Computed values

gaseous AsClBr2 (name: dibromochloroarsine) was studied in binary-encounter-Bethe (BEB) theory on G0W0 levels//ωB97X-D3(BJ) (remark: not checked against measurements), where its total cross section for ionization by electron impact at 12 eV equals 0.681 Å², its total cross section for ionization by electron impact at 15 eV equals 3.22 Å², its total cross section for ionization by electron impact at 20 eV equals 7.29 Å², its total cross section for ionization by electron impact at 30 eV equals 12.2 Å², its total cross section for ionization by electron impact at 50 eV equals 15.5 Å² and its total cross section for ionization by electron impact at 70 eV equals 15.7 Å². gaseous SnCl(OMe) (name: chloro(methoxo)tin) was studied in binary-encounter-Bethe (BEB) theory on G0W0 levels//ωB97X-D3(BJ) (remark: not checked against measurements), where its total cross section for ionization by electron impact at 12 eV equals 0.609 Å², its total cross section for ionization by electron impact at 15 eV equals 2.30 Å², its total cross section for ionization by electron impact at 20 eV equals 5.29 Å², its total cross section for ionization by electron impact at 30 eV equals 9.18 Å², its total cross section for ionization by electron impact at 50 eV equals 12.1 Å² and its total cross section for ionization by electron impact at 70 eV equals 12.5 Å². gaseous OMCTS (name: octamethylcyclotetrasiloxane) was studied in binary-encounter-Bethe (BEB) theory on G0W0 levels//ωB97X-D3(BJ) (remark: not checked against measurements), where its total cross section for ionization by electron impact at 12 eV equals 0.698 Å², its total cross section for ionization by electron impact at 15 eV equals 4.48 Å², its total cross section for ionization by electron impact at 20 eV equals 14.6 Å², its total cross section for ionization by electron impact at 30 eV equals 29.1 Å², its total cross section for ionization by electron impact at 50 eV equals 40.9 Å² and its total cross section for ionization by electron impact at 70 eV equals 43.5 Å². Within binary-encounter-Bethe (BEB) theory on Hartree-Fock orbitals with an ωB97M-V threshold, gaseous LaCl3(CO) (name: carbonyltrichlorolanthanum) (remark: not checked against measurements) is found to have a total cross section for ionization by electron impact at 12 eV of 0.323 Å², a total cross section for ionization by electron impact at 15 eV of 2.75 Å², a total cross section for ionization by electron impact at 20 eV of 6.68 Å², a total cross section for ionization by electron impact at 30 eV of 11.8 Å², a total cross section for ionization by electron impact at 50 eV of 16.0 Å² and a total cross section for ionization by electron impact at 70 eV of 16.9 Å².